First-principles data

Measurements on CaTi4P6O24 (R-3) find a = 8.375, c = 22.061 Å (NaSiCON type). When NASICON-type CaTi4P6O24 is calculated with DFT (PBEsol), the a is 8.467 Å, the c lattice constant is 21.92 Å, the ρ_calc is 2.933 g/cm³, the mean distance to the closest neighbouring atom is 1.602 Å, the shortest Ca–neighbor distance in the first coordination shell is 2.406 Å and the longest Ca bond length in the first coordination shell is 2.406 Å.

We ran DFT (PBE) on orthorhombic HfTiGe2Si2 in F222 (+1.6% biaxial strain in the (010) plane) and found that its longest Ti bond length in the first coordination shell is 2.917 Å and its strain perpendicular to the (010) plane is -0.429 %.

We ran PET-OMat-S (machine-learned potential) on rhombohedral ordered Sn0.3Ge0.7 in R3m and found that its formation energy from the elements is 0.07 eV/atom.

We ran DFT (PBEsol) on PtCuAl2 in P2/m (-3% biaxial strain in the (001) plane) and found that its DOS near EF (about ±0.2 eV) is 0.349 states/eV per atom, its avg. Fermi velocity vF is 6.974 10⁵ m/s, its ΔE vs. the undeformed cell is 24.32 meV/atom and its half-trace of the in-plane stress tensor (compression negative) is -9.736 GPa.